{"compound": "GePb5C5Sn", "space_group": "Cm", "system": "+1% biaxial strain in the (001) plane", "method": "PBEsol", "strain energy per atom [meV/atom]": 2.209, "average in-plane stress (tensile positive) [GPa]": 1.811}
{"compound": "Ca4Cu2PbBi", "space_group": "R-3m", "method": "PBE", "ρ_calc [g/cm^3]": 5.459, "average nearest-neighbour interatomic distance [Å]": 3.160, "unit-cell parameter a [Å]": 5.303, "unit-cell parameter c [Å]": 26.36, "Cu-site bond length averaged over the 14 nearest neighbours [Å]": 3.485}
{"compound": "Si2CO6", "space_group": "C2", "system": "at 8 GPa", "method": "LDA", "calculated E_gap [eV]": 6.68}
{"compound": "NbTiS4", "space_group": "P-3m1", "method": "r2SCAN+D3(BJ)", "V/N [A^3/atom]": 19.1}